Simulation summary

hexagonal SiO<sub>2</sub> (silicon dioxide) (space group P6<sub>3</sub>22, no. 182), substitutional Ga impurity at the Si site, substituted fraction x = 1/12
functional: MACE-MPA-0 (machine-learned potential)
substitution energy: 4.46 eV

SnPtSe4 (space group P-3m1), Al substituting for Sn, 1 in 4
functional: rev-vdW-DF2
substitution energy: -1.17 eV

trigonal ordered AlP<sub>0.5</sub>As<sub>0.5</sub> (space group P3m1, no. 156), substitutional Te impurity at the P site, doped at 1 in 9, biaxially strained by +1.2% in the (0001) plane
functional: PBE
substitution energy: 1.53 eV

kesterite Cu<sub>2</sub>ZnGeTe<sub>4</sub>, substitutional Au impurity at the Zn site, substituted fraction x = 1/5
functional: PET-OMAD-S (machine-learned potential)
substitution energy: 0.90 eV

orthorhombic Ga<sub>3</sub>AlAs<sub>3</sub>Sb (space group Amm2, no. 38), substitutional Cd impurity at the Al site, substituted fraction x = 1/4
functional: r²SCAN
substitution energy: 1.03 eV

NbWSe2Te2 (space group P3m1), Mo substituting for W, 1 in 4
functional: optB88-vdW
remark: doubtful: it includes the strain energy of another functional's geometry
substitution energy: -0.44 eV

trigonal ordered Sc<sub>0.5</sub>Al<sub>0.5</sub>N (space group P-3m1, no. 164), substitutional Hf impurity at the Sc site (site 1 of 2), substituted fraction x = 1/12
functional: r²SCAN
remark: doubtful
substitution energy: 0.15 eV

LiAl (space group I41/amd), Mg substituting for Li, under -0.75% of biaxial strain in the (001) plane, 1 in 16
functional: r²SCAN
remark: doubtful: it includes the strain energy of another functional's geometry
substitution energy: 0.93 eV

hexagonal ordered GaTe<sub>0.5</sub>Se<sub>0.5</sub> (space group P6<sub>3</sub>mc, no. 186), substitutional Ge impurity at the Ga site (next to 1 Ga and 3 Te), substituted fraction x = 1/16
functional: PET-OMat-S+D3(BJ) (machine-learned potential)
substitution energy: 0.84 eV

W4S7Se (space group P3m1), Bi substituting for S (site 7 of 7), 1 in 21
functional: r2SCAN+D3(BJ)
substitution energy: 3.18 eV

tetragonal ZnSnP<sub>2</sub> (zinc tin phosphide) (space group P-4m2, no. 115), substitutional Te impurity at the P site, substituted fraction x = 1/16
functional: PBEsol+D3(BJ)
remark: doubtful: it includes the strain energy of another functional's geometry
substitution energy: 0.87 eV

rhombohedral Li<sub>2</sub>TaNbO<sub>6</sub> (space group R3, no. 146), substitutional Na impurity at the Li site (site 1 of 2), substituted fraction x = 1/8
functional: PET-OMat-S (machine-learned potential)
substitution energy: 0.72 eV

trigonal ZnGeN<sub>2</sub> (zinc germanium nitride) (space group P3m1, no. 156), substitutional Sb impurity at the Ge site, substituted fraction x = 1/9
functional: r²SCAN
substitution energy: 2.41 eV

orthorhombic Ti<sub>2</sub>WMoSi<sub>4</sub> (space group Pmm2, no. 25), substitutional Zr impurity at the Ti site (next to 6 Si, 2 Ti and 4 W), substituted fraction x = 1/8
functional: MS2
remark: doubtful: it includes the strain energy of another functional's geometry
substitution energy: 0.51 eV

delafossite cuprous aluminate (space group R-3m, no. 166), substitutional Ge impurity at the Al site, substituted fraction x = 1/7
functional: PBEsol
remark: doubtful
substitution energy: 5.54 eV

trigonal HfNb<sub>2</sub>CN<sub>2</sub> (space group P-3m1, no. 164), substitutional Si impurity at the C site, substituted fraction x = 1/4
functional: PBEsol
substitution energy: 3.02 eV